Simulation summary

- the reaction Ru(dmbd)(CO)* → Ru(dmbd)* + CO* on Al-terminated RuAl(100), dmbd: 2,3-dimethylbutadiene: r2SCAN+rVV10//rev-vdW-DF2 (remark: the same calculation in rev-vdW-DF2 missed its lab check) energy barrier for the surface reaction from the adsorbed initial state 2.10 eV
- the reaction cyclo[C(CHCH3)CHCH(O)CHCH]* → cyclo[C(CCH3)CHCH(O)CHCH]* + H* on Ru(10-11): r2SCAN+rVV10//rev-vdW-DF2 (remark: the same calculation in rev-vdW-DF2 missed its lab check) energy barrier for the surface reaction from the adsorbed initial state 0.43 eV
- RhF* → Rh* + F* on B-precovered Rh(111) (23.8 B/nm²), supercell area of 1.01 nm²: rev-vdW-DF2 (remark: this method missed its lab check on clean surfaces' barriers; the surface itself rearranges; a bond is so stretched that an adsorbate may be little more than its pieces; the layer rearranges into a lower form than its reference; the layer has a lower arrangement that the search missed; the saddle has no imaginary mode on a rigid slab; counts from the reactant's rearranged layer) energy barrier for the surface reaction from the adsorbed initial state 0.18 eV
- the reaction Al(CH3CH(CH2)CH3)2(acac)* → Al(CH3CH(CH2)CH3)2* + acac* on Al/Co-terminated CoAl(110), acac: acetylacetonate: optB88-vdW//rev-vdW-DF2 (remark: the same calculation in rev-vdW-DF2 missed its lab check; the program warned about an electronic state; DFT didn't follow the whole path) energy barrier for the surface reaction from the adsorbed initial state 0.94 eV, ETS − E(gas-phase reactant) -1.14 eV
- NH2* → NH* + H* over Ir(111) with a NH precoverage of 7.8 per nm², supercell area of 1.03 nm²: optB88-vdW//rev-vdW-DF2 (remark: the same calculation in rev-vdW-DF2 missed its lab check on clean surfaces' barriers; the barrier may be far too high, as the path may not begin at the reactant's lowest pose; the layer rearranges into a higher form than its reference, and a lower one may exist; the barrier may be too low, as DFT didn't follow the whole path) energy barrier for the surface reaction from the adsorbed initial state 1.79 eV, reverse activation barrier from the separately adsorbed products 1.30 eV, change in transition-state energy from the clean surface, with both energies relative to the gas 1.32 eV
- SiHCH3(ads) → SiCH3(ads) + H(ads) on CoSi(100) with mixed Co/Si termination: optB88-vdW//rev-vdW-DF2 (remark: the same calculation in rev-vdW-DF2 missed its lab check; the top lies below the separated reactants or products) energy barrier for the surface reaction from the adsorbed initial state 0.19 eV
- CH2CHC(ads) → CHCHC(ads) + H(ads) on Si-terminated Mo3Si(110): r2SCAN+rVV10//rev-vdW-DF2 (remark: the same calculation in rev-vdW-DF2 missed its lab check) energy barrier for the surface reaction from the adsorbed initial state 0.82 eV
- MoOBr2* dissociation to MoBr2* + O* at the (111) surface of molybdenum: optB88-vdW//rev-vdW-DF2 (remark: the same calculation in rev-vdW-DF2 missed its lab check) energy barrier for the surface reaction from the adsorbed initial state 0.51 eV
- loss of a C atom from CH2C(O)CHC(C)O* to the Co(0001) surface, leaving CH2C(O)CHCO* + C*: optB88-vdW//rev-vdW-DF2 (remark: the same calculation in rev-vdW-DF2 missed its lab check) energy barrier for the surface reaction from the adsorbed initial state 0.93 eV
- reaction CN* → C* + N* on Si/Ti-terminated C54-TiSi2(131) (axes a < b < c): rev-vdW-DF2 (remark: this method missed its lab check) energy barrier for the surface reaction from the adsorbed initial state 1.44 eV
- reaction Al(CH3CH(CH3)O)(N(CH3)2)2* → Al(N(CH3)2)2* + CH3CH(CH3)O* on Al-terminated γ-TiAl(110): RPBE//rev-vdW-DF2 energy barrier for the surface reaction from the adsorbed initial state 0.64 eV, ETS − E(gas-phase reactant) -0.64 eV
- AlH(CH3)(ads) → Al(CH3)(ads) + H(ads) on Al-terminated Al3Ti(110): RPBE//rev-vdW-DF2 energy barrier for the surface reaction from the adsorbed initial state 0.38 eV
- CuI(a) → Cu(a) + I(a) dissociation step on the Cu(111) facet: RPBE//rev-vdW-DF2 energy barrier for the surface reaction from the adsorbed initial state 0.15 eV, ETS − E(gas-phase reactant) -1.57 eV
- reaction AlCpI* → Al(Cp)* + I* on Al-terminated θ-CuAl2(001): r2SCAN+rVV10//rev-vdW-DF2 (remark: the same calculation in rev-vdW-DF2 missed its lab check; the saddle has no imaginary mode on a rigid slab) energy barrier for the surface reaction from the adsorbed initial state 0.19 eV
- NH2NH* dissociation to NHNH* + H* at the (111) surface of nickel: r2SCAN+rVV10//rev-vdW-DF2 (remark: the same calculation in rev-vdW-DF2 missed its lab check) energy barrier for the surface reaction from the adsorbed initial state 1.46 eV
- the reaction CH2NH* → CH2* + NH* on Ni/Si-terminated NiSi(010) (axes b < a < c): optB88-vdW//rev-vdW-DF2 (remark: the same calculation in rev-vdW-DF2 missed its lab check) energy barrier for the surface reaction from the adsorbed initial state 1.66 eV, ETS − E(gas-phase reactant) -0.77 eV